When the initial uptake of HfCl4 after the inhibitor 2,2,6,6-tetramethyl-3,5-heptanedione (enol) (100 Pa; a full layer wherever it stays) on bare W(110) vs. amorphous Si3N4, NH2 and NH densities 4.3 and 4.3 nm⁻² (precursor supplied at 10 Pa) is calculated with transition-state theory on r²SCAN+rVV10 (no better than guessing on published processes) (remark: this method missed its lab check on sticking probabilities; first steps on ideal surfaces, not a film's selectivity; one patch of a glass that a learned potential made; the slab has a lower form; this approach missed its lab check on selectivity; uptake on Si3N4 may be too high; uptake on W(110) is rough), the orders of magnitude by which uptake on W(110) is faster than on Si3N4 at 150 °C is -7.8, the orders of magnitude by which uptake on W(110) is faster than on Si3N4 at 250 °C is -7.2 and the orders of magnitude by which uptake on W(110) is faster than on Si3N4 at 350 °C is -7.0.